According to vdW-DF2, a neutral Ga vacancy (next to 4 P) in Ga5P2As3 (space group I-4m2) (30-atom cell) has a total spin magnetic moment of the cell of 0.998 μB and a largest single-site spin moment (m_max) of 0.176 μB.